Calculated properties

Q: What does r²SCAN give for a Ga atom (bonded to 4 O; 2.63 Å from the defect) at an O vacancy holding one H (charge +1; as H on metal; the missing O was bonded to 2 Ga and 1 Zn; nearest metals Ga at 2.1 Å, Zn at 2.4 Å, Ga at 2.5 Å, Ga at 2.6 Å and Zn at 3.2 Å) in amorphous gallium zinc oxide with an atomic Ga:Zn ratio of 2:1 (remark: such values missed their lab check; a learned potential made the glass)?
A: The ⁷¹Ga C_Q is 18.5 MHz and the η<sub>Q</sub> is 0.61.

Task: estimate the HSE06 on r2SCAN geometries result for a Ga atom (bonded to 4 O; 3.80 Å from the defect) at an O vacancy holding two H (charge +2; as one H on metal and a hydroxyl; the missing O was bonded to 1 In and 2 Ga; nearest metals Ga at 1.9 Å, In at 2.2 Å, Ga at 2.5 Å, Ga at 2.8 Å and Ga at 3.6 Å) in amorphous indium gallium oxide with an atomic In:Ga ratio of 1:2 (remark: such values missed their lab check; a learned potential made the glass).
Answer: ⁷¹Ga C_Q 21.5 MHz

Task: estimate the LAK on r2SCAN geometries result for a Ga atom (bonded to 5 O; 2.81 Å from the defect) at an O vacancy holding one H (charge -1; as H on metal; the missing O was bonded to 3 Ga; nearest metals Ga at 1.4 Å, Ga at 1.7 Å, Ga at 2.1 Å, Ga at 3.1 Å and Ga at 3.5 Å) in non-crystalline Ga<sub>2</sub>O<sub>3</sub> (remark: such values missed their lab check; a learned potential made the glass; metals trap two of the electrons).
Answer: ⁷¹Ga C_Q 20.3 MHz

Task: estimate the LAK on r2SCAN geometries result for a Ga atom (bonded to 6 O at 1.88 to 2.29 Å) in amorphous gallium zinc oxide with an atomic Ga:Zn ratio of 5:1 (quenched, defect-free, sample ID 7) (remark: such values missed their lab check; a learned potential made the glass).
Answer: ⁷¹Ga C_Q 28.5 MHz

Task: estimate the r2SCAN with semicore states result for a Ga atom (bonded to 4 O at 1.82 to 1.87 Å) (the 2nd highest in coupling of 3 such) in amorphous indium gallium oxide with an atomic In:Ga ratio of 1:5 (quenched, defect-free, sample ID 4) (remark: such values missed their lab check; a learned potential made the glass).
Answer: ⁷¹Ga C_Q 18.0 MHz

Task: estimate the HSE06 on r2SCAN geometries result for a Ga atom (bonded to 4 O; 3.59 Å from the defect) at interstitial H (charge -1; as H on metal; nearest metals Ga at 1.6 Å, Zn at 1.7 Å, Zn at 2.7 Å, Ga at 2.7 Å and Ga at 3.2 Å) in amorphous Ga-Zn oxide (Ga:Zn = 1:1) (remark: such values missed their lab check; a learned potential made the glass; usually not the lowest form at this charge; includes a lasting rearrangement of the glass).
Answer: ⁷¹Ga C_Q -19.5 MHz

Task: estimate the HSE06 on r2SCAN geometries result for a Ga atom (bonded to 4 O; 3.90 Å from the defect) at an O vacancy holding two H (charge +2; as one H on metal and a hydroxyl; the missing O was bonded to 3 Ga and 1 Zn; nearest metals Ga at 1.8 Å, Ga at 2.0 Å, Ga at 2.4 Å, Zn at 2.7 Å and Ga at 3.5 Å) in a-InGaZnO (In:Ga:Zn = 1:4:1) (remark: such values missed their lab check; a learned potential made the glass).
Answer: ⁷¹Ga C_Q 7.9 MHz

Q: What does LAK on r2SCAN geometries give for a Ga atom (bonded to 5 O at 1.87 to 2.04 Å) in amorphous indium gallium oxide with an atomic In:Ga ratio of 2:1 (quenched, defect-free, sample ID 5) (remark: such values missed their lab check; a learned potential made the glass)?
A: The ⁷¹Ga C_Q is 16.3 MHz.